1. low-density amorphous InGaZnO4 (5.24 g/cm³), Ga atom (with a share of the trapped electrons; neighbours O at 1.91, 1.92 and 1.92 Å; nearest metal Zn at 2.51 Å; 1.6 Å from the defect) at an O vacancy (charge 0; the missing O was bonded to 1 Ga and 3 Zn; nearest metals Ga at 1.6 Å, Zn at 1.7 Å, Zn at 2.5 Å, Zn at 2.6 Å and Zn at 3.7 Å): r²SCAN (remark: a learned potential made the glass) change in atomic-sphere s occupancy Δns (same atom, with the defect minus without) 0.12